According to PBEsol, the band of the Si-H stretch of SiH bonded to three Mo (one mode per cell) at the reacting site after the step SiH3(NiPr2) → SiH3* + NiPr2* on bare Mo(110) (1.1 nm² cell) (remark: not checked against measurements; the product may have lower forms) has an infrared intensity (per cell, field normal to the surface) of 25 km/mol. According to HSE06 on r2SCAN geometries, a Ga atom (bonded to 4 O at 1.79 to 1.87 Å) in amorphous Ga<sub>2</sub>O<sub>3</sub> (a-Ga<sub>2</sub>O<sub>3</sub>) (quenched, defect-free, sample ID 5) (remark: such values missed their lab check; a learned potential made the glass; the sign means little, as η is near 1) has a quadrupole coupling C_Q of ⁷¹Ga of -15.9 MHz. According to PBEsol on rescaled r2SCAN geometries, the Ti_Co + O_i defect complex in cubic Co (space group No. 225) (108-site supercell, pair separation 1.89 Å, 4 common host neighbors, O coordinated by 5 Co) (remark: not checked against measurements) has a binding energy (positive if they attract) of 0.738 eV. At the RPBE level, perfect face-centred cubic Cu (uniaxial tensile strain perpendicular to (513) at 0 K, no Poisson contraction or shear, minimal cell precluding slip, positive in tension) shows a normal stress (at 31.5% strain) of 16.9 GPa, a normal stress (at 33% strain) of 16.9 GPa, a normal stress (at 36% strain) of 16.7 GPa and a normal stress (at 39% strain) of 16.5 GPa. At the harmonic transition-state theory on rev-vdW-DF2 level, the reaction HI* → H* + I* on Si-terminated TaSi2(10-12) precovered with 7.9 Si per nm² (1.53 nm² cell) (remark: this method missed its lab check on clean surfaces' barriers; the surface itself rearranges) shows a log10 of the backward rate constant in s⁻¹ (300 °C, per site at unit coverages) of 3.7. At the HSE06-D3(BJ)//r2SCAN+rVV10 with a ωB97M-V cluster correction level, the reaction Ge-O-H* + SiMe3(NMe2) → Ge-O-SiMe3* + HNMe2 (next cycle's ligand exchange; following O-H* + GeCl4 → O-GeCl3* + HCl and then O-GeCl3* + H2O → O-GeCl2(OH)* + HCl and then O-GeCl2(OH)* + H2O → O-GeCl(OH)2* + HCl and then O-GeCl(OH)2* + H2O → O-Ge(OH)3* + HCl; the grafted Ge is bonded to one O of the surface) on α-cristobalite SiO<sub>2</sub>(101) surface with 4.9 single silanol groups/nm² (simulation box cross-sectional area: 1.63 nm2) (remark: r2SCAN+rVV10 missed its lab check on barriers) shows an activation barrier (from the adsorbed state) of 0.62 eV, a transition-state energy (relative to the separated reactants) of -0.38 eV and a reverse barrier (from the adsorbed products) of 0.99 eV. At the PBEsol on HSE06 geometries level, N on the O site adjacent to N on the O site in zircon-type ZrSiO<sub>4</sub> (charge +1, spin 1/2, about C1 symmetry, nucleus: Si with 3 O at 1.62 Å and 1 N at 1.77 Å, 2.57 Å from the atom with the most spin) (remark: a lower, rearranged state exists; the isotropic part lacks core polarization) shows an isotropic ²⁹Si hyperfine coupling a of -60.5 MHz and an axial ²⁹Si hyperfine coupling b (A∥ = a + 2b) of -6.37 MHz. According to r2SCAN, Mn on the Si site in 3C-SiC (space group No. 216) (spin-polarized, total moment 2 μB at charge state +1 and 3 μB at charge state 0) (remark: such values missed their lab check) has a relaxation energy (charge +1, from the geometry of charge 0) of 0.34 eV, a Huang Rhys factor (charge +1, from the geometry of charge 0) of 5.0, an effective phonon energy (charge +1, along the +1/0 configuration coordinate) of 61 meV, a relaxation energy (charge 0, from the geometry of charge +1) of 0.36 eV, a Huang Rhys factor (charge 0, from the geometry of charge +1) of 5.0 and an effective phonon energy (charge 0, along the +1/0 configuration coordinate) of 63 meV. At the r2SCAN with a full core hole level, an O atom (neighbours Zn at 1.97 Å (which has 4 O), In at 2.10 Å (5 O), Zn at 2.10 Å (4 O), In at 2.33 Å (6 O); 1.61 Å from the defect) at an O vacancy (charge +2; the missing O was bonded to 1 In and 2 Zn; nearest metals Zn at 2.0 Å, Zn at 2.1 Å, In at 2.3 Å, Zn at 3.2 Å and In at 3.6 Å) in amorphous InZnO_x (In/Zn = 5/1) (broadening = 1 eV, energy calibrated to expt. ZnO peak) (remark: such values missed their lab check; a learned potential made the glass) shows an onset of the O K-edge absorption (where the cross-section reaches 0.25 Mb) of 531.38 eV, a centroid of the O K-edge absorption (over 528 to 548 eV) of 538.36 eV, a peak energy of the O K-edge absorption (1st of 2 peaks) of 533.2 eV and a peak energy of the O K-edge absorption (2nd of 2 peaks) of 541.0 eV. At the PBEsol on r2SCAN+rVV10 geometries level, an unsupported 5-cation-layer HfO<sub>2</sub> (111) slab cleaved from the monoclinic P21/c phase (HCl adsorbed on both faces, 3 per 49 Å² on each) (remark: not checked against measurements; sensitive to the arrangement of H) shows a magnitude of the difference between its faces' vacuum levels of 0.00 eV. According to ωB97M-V//ωB97X-D3(BJ), the gas-phase dissociative ionization e⁻ + ZrF3(NMe2) → ZrF3 + NMe2⁺ (rearranged) + 2 e⁻ (remark: not checked against measurements) has a thermochemical threshold energy at 0 K of 9.60 eV. At the DD-PBE0 on HSE06 geometries level, Sc on Zr's site next to Ta on Zr's site in monoclinic ZrO2 (space group P21/c) (charge +1, spin 1/2, about C1 symmetry, nucleus: O with 3 Zr at 2.06 to 2.16 Å, 2.73 Å from the atom with the most spin) shows an isotropic ¹⁷O hyperfine coupling a of -3.57 MHz, an axial ¹⁷O hyperfine coupling b (A∥ = a + 2b) of -5.81 MHz and a net spin on the atom (in its Voronoi cell) of 0.032 electrons. According to r2SCAN, Mn migration by the interstitial mechanism in Mo3Si (space group Pm-3n) has a Bader charge of Mn (in the lowest state) of -0.37 e, a magnetic moment of Mn (in the lowest state) of 0 μB, a relaxation volume (in the lowest state) of 17.3 Å³, a shortest Mn-Mo distance (in the lowest state) of 2.18 Å and a shortest Mn-Si distance (in the lowest state) of 2.27 Å. According to rev-vdW-DF2//r2SCAN+rVV10, the reaction Ga(C2H5)2* → GaC2H5* + H* + C2H4(g) (β-hydride elimination; the group's β H atom goes to a surface Ge atom that is three or more bonds from its site) at the two atoms of one dimer (Ge-Ga(C2H5)2 and Ge-H) on Ge(001)-(2×1), bare except at the reaction site (slab model with a 2.56 nm² lateral cell) (remark: not checked against measurements; the surface rearranged as it relaxed) has an activation barrier of 0.90 eV and a reverse barrier (from the adsorbed products) of 0.56 eV. At the LAK on r2SCAN geometries level, an H atom (neighbours In at 1.84 Å (which has 4 O), In at 1.91 Å (5 O); nearest O at 2.52 and 2.77 Å) at an O vacancy with one H 2.4 Å away (charge 0; as H on metal; the missing O was bonded to 2 In, 1 Ga and 1 Zn; the metals nearest to the vacant site are In at 2.0 Å, In at 2.0 Å, In at 2.6 Å, In at 3.3 Å and Ga at 3.5 Å) in amorphous 5:1:3 indium-gallium-zinc oxide (remark: not checked against measurements; a learned potential made the glass; the structure isn't a minimum in HSE06; it may ionize in a larger cell; this form is never the stable one in HSE06) shows an isotropic ¹H hyperfine coupling of 29.6 MHz, a principal ¹H hyperfine value (smallest in size) of 28.2 MHz, a principal ¹H hyperfine value (middle in size) of 28.5 MHz and a principal ¹H hyperfine value (largest in size) of 32.2 MHz. At the r2SCAN+rVV10//rev-vdW-DF2 level, the fragmentation of surface-bound Mo(NH<sub>2</sub>)(PF<sub>3</sub>)<sub>5</sub> into surface-bound Mo(PF<sub>3</sub>)<sub>5</sub> and NH<sub>2</sub> on the (001) face of beta-Mo<sub>2</sub>N terminated by molybdenum and nitrogen (remark: the same calculation in rev-vdW-DF2 missed its lab check; further bonds break past the saddle) shows an activation barrier from the adsorbed reactant of 0.47 eV. According to RPBE//rev-vdW-DF2, the reaction Ir(cod)(Cp)* + O* → Ir(cyclo[CCHCHCHCH])(cod)* + OH* on Ir(211) precovered with 7.7 O per nm² (1.82 nm² cell, cod: 1,5-cyclooctadiene) (remark: the barrier may be too low, as DFT didn't follow the whole path) has an activation barrier from the separately adsorbed reactants of 0.84 eV. At the optB88-vdW level, hexagonal BN (space group No. 194) (layered hexagonal phase, uniaxial tensile stress along [2-1-10], transverse stresses relaxed) (remark: past the first instability in r2SCAN+rVV10) shows a true tensile stress (at 40% tensile strain) of 106.5 GPa and a true tensile stress (at 42.5% tensile strain) of 105.2 GPa. At the r2SCAN on HSE06 geometries level, In on Sn's site next to Sb on Sn's site in rutile SnO2 (space group P42/mnm) (charge +1, spin 1/2, about Cs symmetry, nucleus: Sn with 6 O at 1.99 to 2.15 Å, 2.15 Å from the atom with the most spin) shows a net spin on the atom (in its Voronoi cell) of -0.007 electrons. At the r2SCAN level, V_O in amorphous In-Nb-O (In:Nb = 5:1 at. ratio) (remark: a learned potential made the glass; not checked against measurements; the RPA puts such levels lower in energy; single trapped electrons weren't searched, and may be lower in hybrids; some of its traps are shallow in r2SCAN, and may ionise in a larger cell; at some sites another trap is over 1 eV lower) shows a standard deviation over sites of the transition level (+2/0) of 0.39 eV and a standard deviation over sites of the transition level (+2/0, after any downhill hop at each charge) of 0.47 eV. At the BEEF-vdW on rescaled rev-vdW-DF2 geometries level, subsurface F_i at the Ru/Si-terminated CsCl-type RuSi(110) surface (energetically most favourable site 2.15–4.3 Å into the slab, at 1.4 F atoms per square nanometre) (remark: the same calculation in rev-vdW-DF2 missed its lab check on pure metals) shows an absorption energy (F taken from gaseous HF minus ½ H2, negative if exothermic) of 4.25 eV and an energy relative to F on the surface of 5.14 eV. According to r2SCAN, P21/c Hf<sub>0.5</sub>Zr<sub>0.5</sub>O<sub>2</sub> co-doped with 3.12% Y on the cation sublattice and 1.56% F on the anion sublattice (relaxed lattice parameters and positions (zero stress), one Zr<sub>16</sub>Hf<sub>15</sub>YO<sub>63</sub>F SQS, no configurational averaging) (remark: not checked against measurements) has a mean optical permittivity of 4.65. According to RPBE + transition-state theory with a kT/h prefactor, a near-interface As dangling bond back-bonded to one Al, one Ga and one In in Al<sub>2</sub>O<sub>3</sub>/As-terminated In<sub>0.5</sub>Ga<sub>0.5</sub>As(001) (1.0 Å into the In0.5Ga0.5As from interface 2, the lower As-terminated (001) face of In0.5Ga0.5As against Al2O3, total charge 0, reaction: As-H → bare As + H on a nearby anion) (remark: one path at one site in one model; may include a change elsewhere in the stack; more than one step, with one saddle converged; not checked against measurements) has a log10 of the zero-point-corrected forward rate per second (at 125 °C) of 0.9, a log10 of the zero-point-corrected forward rate per second (at 400 °C) of 6.0, a log10 of the zero-point-corrected reverse rate per second (at 125 °C) of 8.2 and a log10 of the zero-point-corrected reverse rate per second (at 400 °C) of 10.3. At the ωB97X-D3(BJ) level, the gas-phase protolysis Si(CH3)2(NH2)2 + NH3 → Si(CH3)(NH2)3 + CH4 shows an activation entropy at 298 K and 1 bar (from separated reactants, singlet path) of -169.3 J/(mol K) and a zero-point contribution to the activation enthalpy (from separated reactants, singlet path) of 1.3 kJ/mol. At the r2SCAN level, O vacancy with added N near the amorphous Hf<sub>0.5</sub>Zr<sub>0.5</sub>O<sub>2</sub>/amorphous SiO<sub>2</sub> interface (1.2 Å from interface 1 on the amorphous Hf<sub>0.5</sub>Zr<sub>0.5</sub>O<sub>2</sub> side) (remark: one site in one model; the defect moves or rebonds away from this site; includes a wider rearrangement of the stack; not checked against measurements) shows a binding energy (positive if bound) relative to a free N atom (charge +1 before and after) of 4.13 eV. According to harmonic transition-state theory on optB88-vdW//rev-vdW-DF2, I loss from adsorbed SiH<sub>2</sub>I<sub>2</sub> to give SiH<sub>2</sub>I* and I* on the Ni/Si termination of NiSi(111) after preadsorption of 8.6 CO/nm² (slab area 1.16 × 10⁻¹⁴ cm² per cell) (remark: the same calculation in rev-vdW-DF2 missed its lab check on clean surfaces' barriers; the surface itself rearranges; it may split as it lands; the layer rearranges into a higher form than its reference, and a lower one may exist) has a log10 of the forward rate constant in s⁻¹ (200 °C) of -9.7, a log10 of the forward rate constant in s⁻¹ (300 °C) of -5.9 and a log10 of the forward rate constant in s⁻¹ (400 °C) of -3.2. At the PW6B95-D3(BJ)//ωB97X-D3(BJ) (ωB97X-V for some structures) level, the post-reaction complex of the ligand exchange WH<sub>2</sub>Cl<sub>4</sub> + SiH<sub>4</sub> → WH<sub>3</sub>Cl<sub>3</sub> + SiH<sub>3</sub>Cl in the gas phase (spin-zero state) (remark: not checked against measurements) shows an enthalpy at 298 K relative to the separated reactants of -51.4 kJ/mol. According to HSE06, N on Ge's site with added H near the interface of pseudomorphic Si0.5Ge0.5 on Si(001) (Si<sub>0.5</sub>Ge<sub>0.5</sub> side of interface 1, d = 3.1 Å) (remark: one site in one model; one charge is only metastable; the passivant doesn't stay bonded at the defect; this method missed its lab check) has a transition level above valence band of Si0.5Ge0.5 (-1/-2) of 1.28 eV. According to B3LYP-D4/C-PCM, the first transition state in the aqueous oxidation of the Si-H bond of SiH(GeH3)(OH)-H (a cluster model of SiGe) by peracetic acid (3 further explicit waters, etchant at 1 mol/L, multistep oxidation; at this point: Si-O forms and 2 H transfers) has a Si-H distance (bond to the leaving group) of 1.488 Å, a magnitude of the imaginary frequency of 544 cm-1, a Si-O distance (forming bond) of 1.996 Å and an angle between the forming bond and the bond to the leaving group of 77 degrees. At the binary-encounter-Bethe (BEB) theory on G0W0 levels//ωB97X-D3(BJ) level, gaseous SnEtCl (name: chloro(ethyl)tin) (remark: not checked against measurements) shows a total electron-impact ionization cross section at 70 eV of 14.3 Å², a total electron-impact ionization cross section at 100 eV of 13.4 Å², a total electron-impact ionization cross section at 200 eV of 10.1 Å², a total electron-impact ionization cross section at 500 eV of 5.67 Å² and a total electron-impact ionization cross section at 1000 eV of 3.38 Å². According to r2SCAN + defect scattering theory, a Sc vacancy adjacent to N in an interstitial position in orthorhombic ScSi (space group No. 63) (remark: not checked against measurements; probably only metastable against splitting into two defects; another form has nearly the same energy) has a residual resistivity in the dilute limit (averaged over directions) of 62.5 μΩ cm per at.%, a residual resistivity in the dilute limit (along a) of 99.8 μΩ cm per at.%, a residual resistivity in the dilute limit (along b) of 71.0 μΩ cm per at.% and a residual resistivity in the dilute limit (along c) of 16.7 μΩ cm per at.%. At the PBEsol on r2SCAN geometries level, an excess Pt atom in non-crystalline TaC (optimized from starting points in the largest free-volume pockets, avg. over sites) (remark: not checked against measurements; a learned potential made the glass; the glass settled further at some sites) shows a solution energy (against bulk Pt) of -0.90 eV.